Simulation summary

CNTaTi (R$\bar{3}$m)
functional: PBEsol
compression modulus: 303 GPa